First-principles data

With r2SCAN, we obtain for Ca2Os2O7 [Imm2] a shear elastic modulus of 88 GPa and an elastic modulus of 224 GPa.
Calculations on K8Os3Nb5O24 [Pm-3m] with r2SCAN yield a shear elastic modulus of 125 GPa and an elastic modulus of 312 GPa.
With r²SCAN+rVV10, we obtain for Tl2Se [P63/mmc] a shear elastic modulus of 7 GPa and an elastic modulus of 19 GPa.
Calculations on Li4TaO4 [I4/m] with r2SCAN yield a shear elastic modulus of 43.3 GPa and an elastic modulus of 111 GPa.
With r2SCAN, we obtain for Ti4Mn4Al [Pmma] a shear elastic modulus of 60 GPa and an elastic modulus of 142 GPa.
With r²SCAN+U, we obtain for trivanadium heptoxide (V3O7) [C2/c] a shear elastic modulus of 50 GPa and an elastic modulus of 125 GPa.
Calculations on Ca2VWO6 [P2_1/c] with r²SCAN+U yield a shear elastic modulus of 92 GPa and an elastic modulus of 234 GPa.
Calculations on Zr6MnRu3Ga2O2 [R-3m] with r2SCAN yield a shear elastic modulus of 93 GPa and an elastic modulus of 237 GPa.
With r2SCAN, we obtain for Pd7Pt6Cu19 [R-3m] a shear elastic modulus of 63 GPa and an elastic modulus of 169 GPa.
Calculations on NiBe3 [Pm-3m] with r2SCAN yield a shear elastic modulus of 74 GPa and an elastic modulus of 191 GPa.
Calculations on Cu3HgS8 [R-3] with r²SCAN+rVV10 yield a shear elastic modulus of 32 GPa and an elastic modulus of 86 GPa.
With r²SCAN+rVV10, we obtain for ordered In0.75Al0.25Bi [P-43m] a shear elastic modulus of 19 GPa and an elastic modulus of 48 GPa.
With r2SCAN, we obtain for TiWC2 [P6_3/mmc] a shear elastic modulus of 247.4 GPa and an elastic modulus of 594 GPa.
With r²SCAN+rVV10, we obtain for ordered In0.5Al0.5As [Pna2_1] a shear elastic modulus of 35 GPa and an elastic modulus of 90 GPa.
Calculations on L10 MnPd [P4/mmm] with r2SCAN yield a shear elastic modulus of 74 GPa and an elastic modulus of 188 GPa.
Calculations on MnCoAl [Cmcm] with r2SCAN yield a shear elastic modulus of 98 GPa and an elastic modulus of 239 GPa.
With r2SCAN, we obtain for sodium orthoniobate (Na3NbO4) [I-43m] a shear elastic modulus of 52 GPa and an elastic modulus of 125 GPa.
With r²SCAN+rVV10, we obtain for Cs2HgS [Fm-3m] a shear elastic modulus of 9 GPa and an elastic modulus of 24 GPa.
With r2SCAN, we obtain for Na3Li2Fe3Zr2Ti2O15 [P321] a shear elastic modulus of 44 GPa and an elastic modulus of 116 GPa.
With r2SCAN, we obtain for NaNi3Te2O12 [P-3] a shear elastic modulus of 47 GPa and an elastic modulus of 121 GPa.
With PBEsol, we obtain for Cr2ZnN [P6_3/mmc] a shear elastic modulus of 97 GPa and an elastic modulus of 239 GPa.
Calculations on NiMn2WO6 [R3] with r²SCAN+U yield a shear elastic modulus of 55 GPa and an elastic modulus of 147 GPa.
Calculations on Mn5O8 [R-3] with r²SCAN+U yield a shear elastic modulus of 74 GPa and an elastic modulus of 192 GPa.
Calculations on Ba4ZnScOsMoO12 [P6_3mc] with r²SCAN+U+rVV10 yield a shear elastic modulus of 61 GPa and an elastic modulus of 160 GPa.